{"formula": "CH3CH2CHC(a) → CH3CHCHC(a) + H(a) on the Ru(0001) facet", "xc": "rev-vdW-DF2", "remark": "not checked against measurements", "ΔE of reaction with adsorbates at infinite separation [eV]": -0.20}
{"formula": "Al(CH2CHCH2)Cl(ads) → Al(CH2CHCH2)(ads) + Cl(ads) on CoAl(110) with mixed Al/Co termination", "xc": "rev-vdW-DF2", "remark": "this method puts whole depositions too far uphill", "ΔE of reaction with adsorbates at infinite separation [eV]": 0.10}
{"formula": "surface reaction AlH2(N(CH3)3)(ads) → AlH2(ads) + N(CH3)3(ads) on W(110)", "xc": "rev-vdW-DF2", "remark": "this method puts whole depositions too far uphill", "ΔE of reaction with adsorbates at infinite separation [eV]": 0.47}
{"formula": "Si(001)-(2×1):H surface with SB steps of the rebonded type, bare only at the reaction site", "case": "reaction GeCl2(g) → GeCl2* (addition to dangling bonds; the Ge atom bridges the two sites) at the two atoms of the upper terrace's last dimer (bare Si and bare Si), 4.73 nm² surface cell", "xc": "HSE06-D3(BJ)//r2SCAN+rVV10 with a ωB97M-V cluster correction", "remark": "not checked against measurements", "reaction energy relative to the separated reactants [eV]": -1.71}
{"formula": "Br-covered Rh(111) (1.0 Br atoms per nm² on the terrace)", "case": "etch step *RhBr + *Br → RhBr2(g) (the Rh is an adatom, and takes Br from the terrace), 0.99 nm² surface cell", "xc": "rev-vdW-DF2//r2SCAN+rVV10", "remark": "not checked against measurements; its electronic state is in doubt; r2SCAN+rVV10's magnetism here may be an artefact; the open-shell product is less sure", "energy of reaction with the products at infinite separation [eV]": 4.60, "energy of the desorbed gaseous product relative to its adsorbed state [eV]": 4.82}
{"formula": "Ru(CH3)F4* → RuF4* + CH3* on Al-terminated RuAl(100)", "xc": "rev-vdW-DF2", "remark": "this method puts whole depositions too far uphill", "ΔE of reaction with adsorbates at infinite separation [eV]": -0.28}
{"formula": "Al–ligand bond scission on Al-terminated Al3Ta(110) (Al(N(CH3)2)Cl2* → AlCl2* + N(CH3)2*)", "xc": "r2SCAN+rVV10//rev-vdW-DF2", "remark": "this method puts whole depositions too far uphill", "ΔE of reaction with adsorbates at infinite separation [eV]": 0.76}
{"formula": "amorphous Si2N2O with 1.7 NH2, 3.4 OH and 3.4 NH per nm²", "case": "reaction O-H* + Si3H8 → O-SiH2(SiH3)* + SiH4, 1.18 nm² cell", "xc": "ωB97M-V//r2SCAN+rVV10", "remark": "not checked against measurements; its edge-sharing tetrahedra may be unusually reactive; one patch of a glass that a learned potential made; the slab has a lower form", "reaction energy before product desorption, relative to the separated reactants [eV]": -1.37, "overall reaction energy, separated reactants to separated products [eV]": -1.30, "energy cost of desorbing the volatile by-product [eV]": 0.07}
{"formula": "amorphous TiO2 with 4.1 OH per nm²", "case": "reaction O-H* + HfCpCl3 → O-HfCl3* + CpH (HfCpCl3 = trichloro(cyclopentadienyl)hafnium), 1.46 nm² cell", "xc": "HSE06-D3(BJ)//r2SCAN+rVV10", "remark": "not checked against measurements; one patch of a glass that a learned potential made", "reaction energy before product desorption, relative to the separated reactants [eV]": -1.30, "overall reaction energy, separated reactants to separated products [eV]": -0.68, "energy cost of desorbing the volatile by-product [eV]": 0.62}
{"formula": "the reaction Mo(C6H6)* + O* → Mo* + cyclo[CH(O)CHCHCHCHCH]* on Mo(111)", "xc": "RPBE//rev-vdW-DF2", "remark": "this method puts whole depositions too far uphill", "ΔE of reaction with adsorbates at infinite separation [eV]": 1.93}
{"formula": "reaction Ta(N(CH3)2)5* → Ta(CH3NCH2)(N(CH3)2)4* + H* on N-terminated ε-TaN(10-11)", "xc": "RPBE//rev-vdW-DF2", "remark": "this method puts whole depositions too far uphill", "ΔE of reaction with adsorbates at infinite separation [eV]": -1.27}
{"formula": "reaction NH3* + O* → NH2* + OH* on the Co/Si-terminated CoSi2(110) surface", "xc": "RPBE//rev-vdW-DF2", "remark": "not checked against measurements", "ΔE of reaction with adsorbates at infinite separation [eV]": 0.44}